Simulation summary

According to r2SCAN with HSE06's shift, amorphous Sb30Si18Ge10Te42 (remark: a learned potential made the glass) has an index of refraction at 1550 nm of 4.566. According to r2SCAN with HSE06's shift, amorphous Zr0.51Hf0.49O1.286N0.476 (remark: a learned potential made the glass) has a calculated Tauc optical gap of 3.60 eV and an index of refraction at 633 nm of 2.383. According to r2SCAN, amorphous 93.6ZrO2–6.4Y2O3 (mol%) (remark: a learned potential made the glass) has a low-frequency dielectric constant of 24.0. At the r2SCAN with HSE06's shift level, amorphous 65.2HfO2–24.3SiO2–7.2Ta2O5–3.3La2O3 (mol%) (remark: a learned potential made the glass) shows a calculated Tauc optical gap of 5.36 eV and an index of refraction at 633 nm of 1.970. According to r2SCAN, amorphous Si17Te83 (remark: a learned potential made the glass) has a low-frequency dielectric constant of 22.1. According to r2SCAN+rVV10, amorphous 17La2O3–29.2PbO–53.8TeO2 (mol%) (remark: a learned potential made the glass) has a density ρ of 6.140 g/cm3, an elastic modulus (E) of 36.7 GPa, a mean cationic coordination number ⟨CN⟩ of 5.15, a mean bond length of 2.310 angstrom and a formation energy per atom of -1.93 eV/atom. According to r2SCAN, amorphous Co67B28C5 (remark: a learned potential made the glass) has a density ρ of 7.943 g/cm3, an average CN of 11.6, a mean bond length of 2.329 angstrom and a formation energy per atom of 0.0397 eV/atom. According to r2SCAN, amorphous 53.8Al2O3–46.2HfO2 (mol%) (remark: a learned potential made the glass) has a low-frequency dielectric constant of 12.6. At the r2SCAN level, amorphous Si74C26 (2.487 g/cc) (remark: a learned potential made the glass) shows a low-frequency dielectric constant of 15.7. At the r2SCAN with HSE06's shift level, amorphous 88SiO2–12ZrO2 (mol%) (remark: a learned potential made the glass) shows a calculated Tauc optical gap of 6.54 eV and an index of refraction at 633 nm of 1.512. At the r2SCAN level, amorphous La88Si12 oxynitride with 18% N (remark: a learned potential made the glass) shows a low-frequency dielectric constant of 27.0. At the r2SCAN level, amorphous Sb31As18Ge10S41 (remark: a learned potential made the glass) shows a low-frequency dielectric constant of 16.8. At the r2SCAN level, amorphous 80SiO2–14.3La2O3–5.7ZrO2 (mol%) (remark: a learned potential made the glass) shows a low-frequency dielectric constant of 9.31. According to r2SCAN with HSE06's shift, amorphous Ge32As25Te43 (remark: a learned potential made the glass; this method failed a lab check: Tauc gap, between like materials) has a calculated Tauc optical gap of 0.500 eV. At the a learned potential level, amorphous 34.2Al2O3–65.8SiO2 (mol%) shows a density ρ of 2.507 g/cm3, an atomic number density ρ_0 of 74.75 atoms/nm³ and a mean cationic coordination number of 4.161. At the r2SCAN with HSE06's shift level, amorphous Sb58Te42 (remark: a learned potential made the glass; this method failed a lab check: Tauc gap, between like materials) shows a calculated Tauc optical gap of 0.410 eV. According to r2SCAN with HSE06's shift, amorphous Ge47Te53 (remark: a learned potential made the glass) has an index of refraction at 1550 nm of 4.658. At the r2SCAN level, amorphous Si0.56B0.44O0.853N0.618 (remark: a learned potential made the glass) shows a low-frequency dielectric constant of 5.10. At the r2SCAN level, amorphous Hf0.66Y0.34O1.114N0.477 (remark: a learned potential made the glass) shows a low-frequency dielectric constant of 21.2. At the r2SCAN level, amorphous 62.5SiO2–33.3MgO–4.2Al2O3 (mol%) (remark: a learned potential made the glass) shows a low-frequency dielectric constant of 6.10. According to r2SCAN, amorphous 53HfO2–19PbO–17GeO2–11ZrO2 (mol%) (remark: a learned potential made the glass) has a low-frequency dielectric constant of 17.6. At the r2SCAN+rVV10 level, amorphous Si0.67La0.28Al0.05O1.357N0.318 (remark: a learned potential made the glass) shows a density ρ of 3.780 g/cm3, an elastic modulus (E) of 80.8 GPa, a mean cationic coordination number ⟨CN⟩ of 4.75, a mean bond length of 2.004 angstrom and a formation energy per atom of -2.82 eV/atom. According to r2SCAN+rVV10, amorphous 60.1SnO2–22.7In2O3–17.2SiO2 (mol%) (remark: a learned potential made the glass) has a density ρ of 6.132 g/cm3, an elastic modulus (E) of 106 GPa, a mean cationic coordination number ⟨CN⟩ of 5.52, a mean bond length of 2.058 angstrom and a formation energy per atom of -1.93 eV/atom. At the r2SCAN+rVV10 level, amorphous Ge21Sb5Te74 (remark: a learned potential made the glass) shows a density ρ of 5.504 g/cm3, an elastic modulus (E) of 19.7 GPa, an average CN of 2.60, a mean bond length of 2.736 angstrom and a formation energy per atom of 0.0571 eV/atom.